Computed values

At the r2SCAN + SOC level, InVHfC (P6$_3$mc, #186) shows an orbital moments (spins along c, In) of -0.002 μB and an orbital moments (spins along a, In) of -0.002 μB.
At the r2SCAN + SOC level, GaRh$_4$Mn$_3$ (I4/mmm, #139) shows an orbital moments (spins along [0 1 −0.14], Rh) of 0.001 μB and an orbital moments (spins along [0 1 0.87], Rh) of 0.005 μB.
According to r2SCAN + SOC, NbNi8Pt3 (P3m1) has an orbital moments (spins along c, Nb) of -0.009 μB and an orbital moments (spins along a, Nb) of -0.009 μB.
According to r2SCAN + SOC, MnRb$_2$Cl$_4$ (I4/mmm, #139) has an orbital moments (spins along c, Mn) of 0.005 μB and an orbital moments (spins along [110], Mn) of 0.005 μB.
According to r2SCAN + SOC, FeLaTeO$_6$ (P$\bar{3}$1c, #163) has an orbital moments (spins along [0.11 0 1], Fe) of 0.015 μB and an orbital moments (spins along [1 0 −0.03], Fe) of 0.014 μB.
According to r2SCAN + SOC, Ir$_3$VHf$_4$ (I4/mmm, #139) has an orbital moments (spins along c, Hf) of -0.016 μB, an orbital moments (spins along c, V) of -0.054 μB, an orbital moments (spins along a, Hf) of -0.012 μB and an orbital moments (spins along a, V) of -0.036 μB.
At the r2SCAN + SOC level, CrAgCs$_2$I$_6$ (Fm$\bar{3}$m, #225) shows an orbital moments (spins along c, I) of 0.010 μB and an orbital moments (spins along a, I) of 0.011 μB.
At the r2SCAN + SOC level, CrBaF$_4$ (I4/mcm, #140) shows an orbital moments (spins along c, Cr) of -0.010 μB.
According to r2SCAN + SOC, Pt$_5$FeSb (P4/mmm, #123) has an orbital moments (spins along c, Fe) of 0.072 μB and an orbital moments (spins along a, Fe) of 0.064 μB.
At the r2SCAN + SOC level, CuPt$_4$Ni$_3$ (Pmma, #51) shows an orbital moments (spins along c, Cu) of -0.006 μB and an orbital moments (spins along b, Cu) of -0.010 μB.
According to r2SCAN + SOC, Rh$_3$Fe$_2$Sr (P6/mmm, #191) has an orbital moments (spins along c, Sr) of -0.003 μB, an orbital moments (spins along c, Fe) of 0.052 μB, an orbital moments (spins along c, Rh) of 0.044 μB, an orbital moments (spins along a, Sr) of -0.001 μB, an orbital moments (spins along a, Fe) of 0.057 μB and an orbital moments (spins along a, Rh) of 0.038 μB.
According to r2SCAN + SOC, Zr4FePt (P4/mcc) has an orbital moments (spins along c, Zr) of -0.006 μB, an orbital moments (spins along c, Fe) of 0.046 μB, an orbital moments (spins along c, Pt) of 0.017 μB, an orbital moments (spins along [110], Zr) of -0.002 μB, an orbital moments (spins along [110], Fe) of 0.043 μB and an orbital moments (spins along [110], Pt) of 0.004 μB.
According to r2SCAN + SOC, Ni$_5$CoTi$_6$ (C2/m, #12) has an orbital moments (spins along [0.12 0 1], Co) of 0.048 μB.
At the r2SCAN + SOC level, Ru$_4$MnTi$_5$ (P4/mmm, #123) shows an orbital moments (spins along c, Mn) of 0.015 μB and an orbital moments (spins along a, Mn) of 0.017 μB.
At the r2SCAN + SOC level, Pt$_2$Ni$_7$Ca$_3$ (R$\bar{3}$m, #166) shows an orbital moments (spins along c, Pt) of 0.039 μB and an orbital moments (spins along a, Pt) of 0.058 μB.
According to r2SCAN + SOC, Mn$_2$C (P$\bar{3}$1m, #162) has an orbital moments (spins along c, Mn) of 0.013 μB and an orbital moments (spins along [1 −1 0], Mn) of 0.012 μB.
At the r2SCAN + SOC level, Ga$_3$Co$_4$Zr$_2$ (Cmce, #64) shows an orbital moments (spins along b, Zr) of -0.014 μB.
At the r2SCAN + SOC level, NiCrTi$_2$ (P4/mmm, #123) shows an orbital moments (spins along c, Cr) of -0.007 μB and an orbital moments (spins along a, Cr) of -0.004 μB.
At the r2SCAN + SOC level, PtMn$_3$Nb$_2$ (P6$_3$/mmc, #194) shows an orbital moments (spins along [1 −2 0], Nb) of -0.007 μB, an orbital moments (spins along [1 −2 0], Mn) of 0.025 μB and an orbital moments (spins along [1 −2 0], Pt) of 0.006 μB.
At the r2SCAN + SOC level, SnCrAgSe$_4$ (Imma, #74) shows an orbital moments (spins along c, Cr) of -0.003 μB and an orbital moments (spins along a, Cr) of -0.013 μB.
According to r2SCAN + SOC, CuPd$_2$Fe (I4/mmm, #139) has an orbital moments (spins along c, Fe) of 0.066 μB, an orbital moments (spins along c, Pd) of 0.027 μB, an orbital moments (spins along a, Fe) of 0.060 μB and an orbital moments (spins along a, Pd) of 0.028 μB.
At the r2SCAN + SOC level, Zr3Mn2Al (P4/mmm) shows an orbital moments (spins along c, Mn) of -0.003 μB and an orbital moments (spins along a, Mn) of 0.002 μB.
According to r2SCAN + SOC, GaCoMg$_2$Ba (P4/mmm, #123) has an orbital moments (spins along a, Co) of 0.070 μB.
According to r2SCAN + SOC, NiRh4Pt4 (I4/mmm) has an orbital moments (spins along c, Ni) of 0.027 μB, an orbital moments (spins along c, Rh) of 0.041 μB, an orbital moments (spins along c, Pt) of 0.070 μB, an orbital moments (spins along a, Ni) of 0.027 μB, an orbital moments (spins along a, Rh) of 0.037 μB and an orbital moments (spins along a, Pt) of 0.079 μB.
According to r2SCAN + SOC, CrAl$_2$S$_4$ (Imma, #74) has an orbital moments (spins along b, Cr) of -0.009 μB.
At the r2SCAN + SOC level, GaCo$_2$La (Pmma, #51) shows an orbital moments (spins along b, La) of -0.020 μB, an orbital moments (spins along b, Ga) of -0.001 μB, an orbital moments (spins along a, La) of -0.014 μB and an orbital moments (spins along a, Ga) of -0.004 μB.
According to r2SCAN + SOC, FeMn$_5$V$_6$ (Immm, #71) has an orbital moments (spins along c, Fe) of 0.041 μB and an orbital moments (spins along a, Fe) of 0.041 μB.
At the r2SCAN + SOC level, RhCr$_3$As$_4$ (P2/m, #10) shows an orbital moments (spins along [−0.47 0 1], Rh) of 0.012 μB and an orbital moments (spins along b, Rh) of 0.012 μB.
According to r2SCAN + SOC, PtPd$_{14}$Rh (Amm2, #38) has an orbital moments (spins along c, Rh) of 0.104 μB, an orbital moments (spins along c, Pt) of 0.208 μB, an orbital moments (spins along a, Rh) of 0.109 μB and an orbital moments (spins along a, Pt) of 0.190 μB.
According to r2SCAN + SOC, FeCo$_2$Si (P4/mmm, #123) has an orbital moments (spins along c, Co) of 0.037 μB, an orbital moments (spins along c, Fe) of 0.047 μB, an orbital moments (spins along c, Si) of -0.003 μB, an orbital moments (spins along a, Co) of 0.040 μB and an orbital moments (spins along a, Fe) of 0.052 μB.
At the r2SCAN + SOC level, CrNbGe (P$\bar{6}$2m, #189) shows an orbital moments (spins along c, Nb) of -0.004 μB, an orbital moments (spins along c, Cr) of -0.012 μB and an orbital moments (spins along a, Cr) of -0.009 μB.
At the r2SCAN + SOC level, Rh$_4$CoLa$_2$P$_3$ (P$\bar{4}$m2, #115) shows an orbital moments (spins along c, La) of -0.003 μB and an orbital moments (spins along a, La) of -0.003 μB.